Calculated properties

r2SCAN ΔSCF run on a-InGaZnO (In:Ga:Zn = 4:1:1), In atom (neighbours O at 2.04, 2.04, 2.07, 2.33 and 2.48 Å; nearest metal In at 3.25 Å; 2.59 Å from the defect) at an O vacancy (charge +2; the missing O was bonded to 4 In; nearest metals In at 2.0 Å, In at 2.6 Å, In at 2.6 Å, In at 2.7 Å and In at 3.6 Å) (remark: not checked against measurements; a learned potential made the glass; includes a lasting rearrangement of the glass; without the cell's charged background, about 0.2 eV higher per unit of positive charge) finished: In 3d chemical shift in binding energy, referenced to the average of all In sites in the defect-free film = 0.47 eV
r2SCAN+rVV10 run on clean InAs(110) surface, reaction Si2H6(g) → SiH3* + SiH3* (dissociative adsorption; SiH3 goes to the In atom and SiH3 to the As atom) at two bonded surface atoms (bare In and bare As), in-plane supercell area 1.57 nm² finished: Si-In bond length of the newly formed bond in the product = 2.59 Å, Si-As bond length of the newly formed bond in the product = 2.34 Å
hybrid DFT (HSE06) run on ZrHfO4 [No. 7], Ga–C complex (Ga_Hf–C_O), polar orthorhombic phase, Hf and Zr in alternate (001) planes, charge 0, spin 1/2, on the O site with 2 Hf and 1 Zr at a mean 2.11 Å, about C1 symmetry, nucleus: Hf with 7 O at 2.09 to 2.29 Å, 3.06 Å from the atom with the most spin (remark: this charge is never the stable one) finished: Voronoi spin population of the atom = 0.008 electrons, net s-electron spin within the atom's projector augmented-wave sphere = 0.001 electrons, atomic p spin population ρp (PAW sphere) = 0.001 electrons, d-projected spin magnetization within the atom's PAW sphere = 0.008 electrons
HISS run on V_Si near the interface of HfO2-capped SiO2 on Si(110), 4.4 Å into the Si from interface 1, upper (110) face of Si against SiO2, site bonded to 4 Si, EF at the Si VBM, vs. Si (remark: one site in one model; a nearby site is lower; a lower state of another sort isn't counted; not checked against measurements) finished: formation energy for a defect charge of +1 = 3.99 eV, formation energy for a defect charge of 0 = 4.31 eV, formation energy for a defect charge of -2 = 6.58 eV
ωB97X-D3(BJ) run on product complex for the gas-phase abstraction reaction Hf(CH3O)4 + NH2 → Hf(CH3O)3(HCHO) + NH3, calculated as a doublet finished: distance between the C and H atoms whose bond is broken in the reaction = 2.51 Å, C-H Mayer bond order (bond broken by the reaction) = 0.08, N–H separation for the bond created by the reaction = 1.02 Å, Mayer bond order of the N–H bond formed in the reaction = 0.95
DFT-LDA run on Pca2₁ Hf0.5Zr0.5O2 with 12.5% Ti on the cation sites, film orientation (111), +2% biaxial strain, single quasi-random Hf14Zr14Ti4O64 supercell, lowest unconstrained path located for switching 32 formula units (remark: not checked against measurements) finished: ferroelectric switching energy barrier = 27.9 meV per formula unit
LAK on r2SCAN geometries run on non-crystalline In-Ga oxide of metal composition In:Ga = 1:2, Ga atom (with a share of the trapped electrons; neighbours O at 1.90, 1.94 and 2.16 Å; nearest metal Ga at 2.62 Å; 3.17 Å from the defect) at interstitial H (charge -1; as a hydroxyl; nearest metals Ga at 2.5 Å, In at 2.6 Å, Ga at 2.8 Å, In at 2.9 Å and Ga at 2.9 Å) (remark: such values missed their lab check; a learned potential made the glass; metals trap two of the electrons, and in HSE06 such forms are almost never as stable as charge +1; includes a lasting rearrangement of the glass) finished: ⁷¹Ga quadrupole coupling constant (C_Q) = -37.7 MHz, quadrupole asymmetry parameter η = 0.74
r2SCAN+rVV10 run on polar orthorhombic (Pca21) Hf0.5Zr0.5O2 with Sc on 6.25% of the cation sites and W on 3.12% of the cation sites, zero stress, one Zr15Hf14Sc2WO64 SQS supercell, best unconstrained minimum-energy path found for switching 32 f.u. (remark: not checked against measurements) finished: ferroelectric switching energy barrier = 45.3 meV per formula unit
harmonic transition-state theory on optB88-vdW//rev-vdW-DF2 run on the reaction AlH(CH3)2* → AlH(CH3)* + CH3* on Al/Sc-terminated Al3Sc(111) precovered with 2.5 (MeCp) per nm², 2.03 nm² cell (remark: the same calculation in rev-vdW-DF2 missed its lab check on clean surfaces' barriers; the surface itself rearranges; the layer rearranges into a higher form than its reference, and a lower one may exist; may include a further rebuilding of the surface) finished: log10 kf(200 °C) in s⁻¹ = 6.8, log10 kf(300 °C) in s⁻¹ = 7.8, log10 kf(400 °C) in s⁻¹ = 8.5
hybrid DFT (HSE06) run on w-AlN, Ca–C complex (Ca_Al–C_N), spin-1/2 defect with charge -1 in a roughly C_3v configuration finished: net unpaired spin on all aluminum atoms combined = 0.05 electrons, net unpaired spin on all carbon atoms combined = 0.71 electrons, net unpaired spin on all calcium atoms combined = 0.09 electrons, net unpaired spin on all nitrogen atoms combined = 0.15 electrons
ωB97M-V/SMD//B3LYP-D4 with no outer waters run on aqueous species Sn(NH3)(H2O)4²⁺, roughly square pyramidal, singlet finished: HOMO level = -9.961 eV, LUMO eigenvalue (state may have diffuse character) = 0.548 eV, implicit-solvent free energy of solvation = -888.0 kJ/mol, dipole moment in the center-of-mass frame = 5.09 D
hybrid DFT (HSE06) run on 4H-SiC, Si–O complex (Si_C–O_C), 4H polytype, charge +1, spin 1/2, on the hexagonal site of C and the quasi-cubic site of C, about Cs symmetry, nucleus: Si with 4 C at 1.85 to 1.88 Å, 2.93 Å from the atom with the most spin, mean of 2 alike (remark: this charge is never the stable one; the isotropic part lacks core polarization) finished: smallest-magnitude principal value of the ²⁹Si hyperfine tensor = -30.4 MHz, ²⁹Si principal hyperfine coupling constant (intermediate in magnitude) = -31.3 MHz, ²⁹Si HF tensor principal value Aii (largest in magnitude) = -36.6 MHz
HSE06 ΔSCF run on orthorhombic Hf0.5Zr0.5O2(100) on amorphous SiO2, Hf atom (bonded to 6 O at 2.06 to 2.30 Å; 2.1 Å from the defect's centre; 4.0 Å into the orthorhombic Hf0.5Zr0.5O2 from the interface) at an O vacancy (charge -2; 4.5 Å into the orthorhombic Hf0.5Zr0.5O2 from the interface) in a stack (remark: atoms' shifts narrowly missed their lab check; one small model of the interface; the alloy is an ordered stand-in; the frozen core made Hf's shifts 21% too large in test molecules) finished: Hf 4f core-level shift relative to the same atom in the defect-free structure = -1.03 eV
hybrid DFT (HSE06) run on zinc-blende GaAs [F-43m], Si on As's site next to a vacancy of Ga, charge -1, spin 1/2, about Cs symmetry, nucleus: As with 3 Ga at 2.46 Å, with the most spin (remark: this charge is never the stable one) finished: ⁷⁵As nuclear quadrupole coupling constant = 130 MHz, η = 0.03, Voronoi spin population of the atom = 0.592 electrons, net s-electron spin within the atom's projector augmented-wave sphere = 0.019 electrons, atomic p spin population ρp (PAW sphere) = 0.290 electrons, d-projected spin magnetization within the atom's PAW sphere = -0.001 electrons
r2SCAN+rVV10 run on one Pb atom on a free-standing octahedral (1T) TiS2 monolayer missing one S atom from its upper face, in its adsorbed configuration, reached from the upper face (remark: the spin state depends on the k-mesh) finished: site-projected moment of Pb (Hirshfeld scheme) = 0.09 μB, total magnetization = 1.26 μB
rev-vdW-DF2 run on reaction MoO2(acac)2(g) + 5/6 NH3(g) → Mo(s) + 7/4 Hacac(g) + 5/4 CO(g) + 5/12 N2(g) + 5/4 H2O(g), Hacac: acetylacetone (enol), acac: acetylacetonate (remark: this method missed its lab check, putting depositions too far uphill) finished: reaction energy from total electronic energies = 3.14 eV, reaction free energy at 200 °C with each gas at 1 bar = 0.78 eV, reaction free energy at 300 °C with each gas at 1 bar = 0.34 eV, reaction free energy at 400 °C with each gas at 1 bar = -0.10 eV
PBEsol on HSE06 geometries run on m-ZrO2, F–Ca complex (F_O–Ca_Zr), charge 0, spin 1/2, on the O site with 3 Zr at a mean 2.09 Å, about C1 symmetry, nucleus: O with 2 Zr at 2.06 to 2.14 Å, 1 O at 2.13 Å and 1 Ca at 2.36 Å, with the most spin (remark: this charge is never the stable one) finished: isotropic ¹⁷O hyperfine constant A_iso = -30.5 MHz, anisotropic ¹⁷O hyperfine coupling constant b (A∥ = a + 2b) = -78.5 MHz, ¹⁷O CQ = -8.15 MHz, Voronoi spin population of the atom = 0.512 electrons
binary-encounter-Bethe (BEB) theory on G0W0 levels//ωB97X-D3(BJ) run on gaseous GaMe3(AsH3), name: (arsine)trimethylgallium (remark: this method missed its lab check) finished: total electron ionization (EI) cross-section maximum = 18.9 Å²
HSE06 + one-dimensional multiphonon theory run on rutile TiO2, Pt-for-Ti substitution, net magnetization 1 μB (q = -1), 0 μB (q = -2) (remark: the spin is unsure; depends on the cell's size; such values missed their lab check badly, and real capture can be far faster) finished: direct nonradiative multiphonon electron capture cross section at T = 300 K, initial charge state -1 = 1.7e-16 cm², direct nonradiative multiphonon electron capture cross section at T = 150 K, initial charge state -1 = 2.4e-16 cm², direct nonradiative multiphonon electron capture cross section at T = 450 K, initial charge state -1 = 1.3e-16 cm², Cn (300 K, direct multiphonon capture, defect charge q = -1 before capture) = 2.1e-09 cm³/s, apparent activation energy for thermally activated electron capture, from σn(T) near 300 K, capture at charge -1 = -0.02 eV
DFT (PBEsol) run on zinc-blende ZnS [F-43m], Co migration by the interstitial mechanism, path: the lowest for long-range travel, charge +1 (remark: not checked against measurements) finished: migration barrier = 0.57 eV, migration volume ΔVm = ∂Em/∂P = 6.7 Å3, strain derivative of the migration barrier for biaxial strain in the (001) plane (tensile positive), minimum over orientations = -37 meV/%, highest slope of migration energy vs. tensile biaxial strain in the (001) plane among hop orientations = -20 meV/%, smallest signed change in migration barrier per unit tensile strain over all orientations, uniaxial stress along [110] = -23 meV/%, (∂Em/∂ε)_max over orientations, uniaxial stress along [110], tension positive = -7 meV/%
hybrid DFT (HSE06) run on an N vacancy with added 2 F near the interface of Si3N4 on the polar faces of GaN, 1.4 Å into the GaN from interface 1, the Ga face, (0001), of GaN against Si3N4 (remark: one site in one model; the defect moves or rebonds away from this site; this method missed its lab check) finished: Fermi-contact term A_iso for Ga-69, atom of highest spin density, q = 0 = 1604.8 MHz
r2SCAN+rVV10 run on free-standing (101) slab of tetragonal (P42/nmc) Hf0.5Zr0.5O2 with 6 cation layers, indexed on a 3.6 × 3.6 × 5.2 Å cell, Hf and Zr in alternate planes, with 2 H2O taken up on each face, doped with 2 Gd for Hf and 1 O vacancy per 45 Å² cell, dopants in the outermost cation layer at the face with the higher vacuum level before doping (remark: not checked against measurements; sensitive to the arrangement of H) finished: dopant-induced mean bond-vector change of cation layer 1 (layers counted from the face with the higher vacuum level prior to doping) = 0.45 Å, dopant-induced mean bond-vector change of cation layer 2 (layers counted from the face with the higher vacuum level prior to doping) = 0.19 Å, dopant-induced mean bond-vector change of cation layer 3 (layers counted from the face with the higher vacuum level prior to doping) = 0.07 Å, dopant-induced mean bond-vector change of cation layer 4 (layers counted from the face with the higher vacuum level prior to doping) = 0.02 Å, dopant-induced mean bond-vector change of cation layer 5 (layers counted from the face with the higher vacuum level prior to doping) = 0.00 Å, dopant-induced mean bond-vector change of cation layer 6 (layers counted from the face with the higher vacuum level prior to doping) = 0.00 Å
r2SCAN+rVV10 run on fivefold site of ScF3(100), ligand transfer F* + SOCl2 → Cl* + SOFCl, which hands Cl to a top Sc atom (originally bonded to 5 F), 1.62 nm² slab cell (remark: not checked against measurements) finished: initial-state adsorption energy E_ads (negative values indicate binding) = -1.17 eV, net reaction energy including product desorption, relative to the separated reactants = -0.01 eV, final-state energy before desorption, relative to the separated reactants = -0.80 eV, desorption energy of the product molecule = 0.79 eV
PBE0-D3(BJ)//ωB97X-D3(BJ) run on the gas-phase ligand exchange WO2Cl2 + AlH(CH3)2 → WH(O)2Cl + Al(CH3)2Cl (remark: not checked against measurements) finished: relative enthalpy ΔH of the singlet TS in step 2 of 2 at 298 K (separated reactants as zero) = -78.0 kJ/mol
r2SCAN+rVV10 run on clean α-Al2O3(0001), surface Al atom (bonded to 3 O, and to N of the adsorbate; 0.6 Å above the adsorbate-free surface's top heavy atom) beside the adsorbed product of the step NH3 → NH2* + H* (NH3 dissociates at a bond to H), surface concentration Γ = 0.73 nm⁻² (remark: the product may have lower forms) finished: min. Al-O bond distance = 1.73 Å, max. Al-O bond distance = 1.91 Å, interatomic distance of the Al-N bond (substrate to adsorbate) = 1.79 Å
LAK ΔSCF on r2SCAN geometries run on non-crystalline In-Ga oxide of metal composition In:Ga = 1:1, In atom (neighbours O at 2.05, 2.10, 2.18, 2.25 and 2.30 Å; nearest metal Ga at 3.29 Å; 3.49 Å from the defect) at an O vacancy (charge +2; the missing O was bonded to 3 Ga; nearest metals Ga at 2.2 Å, Ga at 2.2 Å, Ga at 2.8 Å, Ga at 2.9 Å and Ga at 3.5 Å) (remark: not checked against measurements; a learned potential made the glass; without the cell's charged background, about 0.2 eV higher per unit of positive charge) finished: In 3d chemical shift in binding energy, referenced to the average of all In sites in the defect-free film = 0.45 eV
optB88-vdW//rev-vdW-DF2 run on atomic I adsorbed on Si-terminated CoSi2(111) precovered with 0.7 iPr-dad per nm², 1.49 nm² cell, iPr-dad: 1,4-diisopropyl-1,4-diazabutadiene (remark: the same calculation in rev-vdW-DF2 missed its lab check on clean surfaces) finished: Ead (negative = bound) = -2.55 eV
G0W0@ωB97X-D3(BJ)//ωB97X-D3(BJ) run on gaseous PtCl(CO), name: carbonylchloroplatinum (remark: not checked against measurements) finished: IE of occupied level 7, numbered from the top with degenerate levels merged = 12.6 eV, IE of occupied level 8, numbered from the top with degenerate levels merged = 17.1 eV, IE of occupied level 9, numbered from the top with degenerate levels merged = 17.8 eV, IE of occupied level 10, numbered from the top with degenerate levels merged = 20.3 eV, IE of occupied level 11, numbered from the top with degenerate levels merged = 23.9 eV, IE of occupied level 12, numbered from the top with degenerate levels merged = 36.1 eV
r2SCAN+rVV10 run on amorphous Ta2O5, reaction Ta-O + H2S → Ta-SH + H-O of one molecule with one Ta-O bond, at one 1.87 Å bond picked as typical, with the attacked Ta bonded to 6 O, and the leaving O to 2 Ta at an angle of 135° to the bond (remark: a learned potential made the glass; other bonds change too; the molecule splits at another bond first; the attacked bond doesn't fully break) finished: ZPE(products) − ZPE(free reactant molecule) − ZPE(empty glass) = 0.21 eV
TASK run on interstitial B near the interface of Si4O5N2 on Si(001), 0.5 Å into the amorphous Si4O5N2 from interface 2, bonded to 1 O + 2 Si at charge +1, bonded to 1 N + 1 O + 1 Si at charge -1 (remark: one site in one model; a metastable level in HSE06; includes a wider rearrangement of the stack; the same calculation in HSE06 missed its lab check) finished: (0/-1) charge transition level above the Si VBM = 0.74 eV
PBEsol on r2SCAN geometries run on MoC [No. 187], Pd diffusing by the vacancy mechanism, on the C sublattice, in a pair with one C vacancy (remark: the same calculation in r2SCAN missed its lab check; an upper bound) finished: extrinsic diffusion activation energy (fixed vacancy concentration) = 2.09 eV
hybrid DFT (HSE06) run on O-site F dopant in amorphous InGaZnO (In/Ga/Zn = 4/2/3), O site originally coordinated by three In atoms at 2.07, 2.10 and 2.17 Å (remark: a learned potential made the glass; not checked against measurements; one site in one model) finished: Fermi level, counted upwards from the conduction band minimum, at which the ion takes two electrons and parts into a neutral O vacancy and a distant ion (charge +1) = 0.65 eV